r2SCAN+rVV10 gives a neutral In atom on Ga's site in clean GaAs(001)-c(4×4)α surface (1.28 nm² slab cell) (remark: this method missed its lab check) an energy of the atom in the outermost layer relative to the ninth layer of -0.19 eV, a segregation energy from the ninth atomic layer to the third atomic layer (negative if favourable) of -0.18 eV, a segregation energy from the ninth atomic layer to the fifth atomic layer (negative if favourable) of -0.02 eV and a segregation energy from the ninth atomic layer to the seventh atomic layer (negative if favourable) of -0.03 eV.
rev-vdW-DF2//r2SCAN+rVV10 predicts that a neutral Bi atom on Si's site in clean Si(001)-2×1 (2.36 nm² cell) (remark: r2SCAN+rVV10 missed its lab check) has an energy of the atom in the outermost layer relative to the ninth layer of -2.12 eV, a segregation energy to the 2nd atomic layer from the 9th (negative = energetically favored) of -0.66 eV, a segregation energy from layer 9 to layer 3 (between dimer rows), negative if favorable of -0.47 eV, a layer-9-to-layer-3 segregation energy, beneath-dimer-row position, negative values favour segregation of -0.22 eV, a ΔE(9→4) between dimer rows, negative when favorable of -0.41 eV and a ΔE<sub>seg</sub> (L9 → L4, sub-dimer-row site), <0 favourable of -0.23 eV.
rev-vdW-DF2//r2SCAN+rVV10 gives a neutral As atom on Ge's site in (2×1) phase of Cl-covered Ge(001) (1.28 nm² slab cell) (remark: r2SCAN+rVV10 missed its lab check) an energy of the atom in the outermost layer relative to the ninth layer of 0.26 eV, a segregation energy to the 2nd atomic layer from the 9th (negative = energetically favored) of -0.27 eV, a segregation energy from layer 9 to layer 3 (between dimer rows), negative if favorable of -0.01 eV, a layer-9-to-layer-3 segregation energy, beneath-dimer-row position, negative values favour segregation of -0.21 eV, a ΔE(9→4) between dimer rows, negative when favorable of -0.10 eV and a ΔE<sub>seg</sub> (L9 → L4, sub-dimer-row site), <0 favourable of -0.14 eV.
r2SCAN+rVV10 predicts that a neutral Sn atom on Si's site in −3.0% biaxially strained Si(001)-2×1 with H termination (periodic cell with a 2.22 nm² cross section) (remark: this method missed its lab check) has a segregation energy from the ninth atomic layer to the top atomic layer (negative if favourable) of -0.25 eV, a segregation energy from the ninth atomic layer to the second atomic layer (negative if favourable) of -0.18 eV, a segregation energy from the ninth atomic layer to the third atomic layer (between the dimer rows) (negative if favourable) of -0.23 eV, a segregation energy from the ninth atomic layer to the third atomic layer (under a dimer row) (negative if favourable) of 0.02 eV, a segregation energy from the ninth atomic layer to the fourth atomic layer (between the dimer rows) (negative if favourable) of -0.20 eV and a segregation energy from the ninth atomic layer to the fourth atomic layer (under a dimer row) (negative if favourable) of 0.15 eV.
r2SCAN+rVV10 predicts that a neutral B atom on Ge's site in clean germanium (001) surface with a 2×1 reconstruction (1.28 nm² slab cell) (remark: this method missed its lab check) has an energy of the atom in the outermost layer relative to the ninth layer of 0.06 eV, a segregation energy from layer 9 to layer 3 (between dimer rows), negative if favorable of 0.31 eV, a layer-9-to-layer-3 segregation energy, beneath-dimer-row position, negative values favour segregation of 0.04 eV, a ΔE(9→4) between dimer rows, negative when favorable of 0.21 eV, a ΔE<sub>seg</sub> (L9 → L4, sub-dimer-row site), <0 favourable of -0.18 eV and an E(layer 6) − E(layer 9) of -0.01 eV.
rev-vdW-DF2//r2SCAN+rVV10 predicts that a neutral Ga atom on Si's site in hydrogen-covered silicon (001)-2×1 surface with its in-plane lattice parameter changed by +3.0% (2.51 nm² slab cell) (remark: r2SCAN+rVV10 missed its lab check) has an energy of the atom in the outermost layer relative to the ninth layer of 0.29 eV, a segregation energy to the 2nd atomic layer from the 9th (negative = energetically favored) of 0.08 eV, a segregation energy from layer 9 to layer 3 (between dimer rows), negative if favorable of -0.15 eV, a layer-9-to-layer-3 segregation energy, beneath-dimer-row position, negative values favour segregation of 0.22 eV, a ΔE(9→4) between dimer rows, negative when favorable of -0.08 eV and a ΔE<sub>seg</sub> (L9 → L4, sub-dimer-row site), <0 favourable of 0.14 eV.
RPBE//r2SCAN+rVV10 gives a neutral Sb atom on Si's site in hydrogen-covered silicon (001)-2×1 surface with its in-plane lattice parameter changed by +3.0% (2.51 nm² slab cell) (remark: r2SCAN+rVV10 missed its lab check) an energy of the atom in the outermost layer relative to the ninth layer of 0.25 eV, a segregation energy to the 2nd atomic layer from the 9th (negative = energetically favored) of -0.11 eV, a segregation energy from layer 9 to layer 3 (between dimer rows), negative if favorable of -0.15 eV, a layer-9-to-layer-3 segregation energy, beneath-dimer-row position, negative values favour segregation of 0.06 eV, a ΔE(9→4) between dimer rows, negative when favorable of -0.12 eV and a ΔE<sub>seg</sub> (L9 → L4, sub-dimer-row site), <0 favourable of 0.08 eV.
rev-vdW-DF2//r2SCAN+rVV10 gives a neutral C atom on Si's site in clean silicon (001) surface with a 2×1 reconstruction (2.36 nm² slab cell) (remark: r2SCAN+rVV10 missed its lab check) an energy of the atom in the outermost layer relative to the ninth layer of -0.69 eV, a segregation energy to the 2nd atomic layer from the 9th (negative = energetically favored) of -0.18 eV, a segregation energy from layer 9 to layer 3 (between dimer rows), negative if favorable of 0.37 eV, a layer-9-to-layer-3 segregation energy, beneath-dimer-row position, negative values favour segregation of -0.64 eV, a ΔE(9→4) between dimer rows, negative when favorable of 0.27 eV and a ΔE<sub>seg</sub> (L9 → L4, sub-dimer-row site), <0 favourable of -0.60 eV.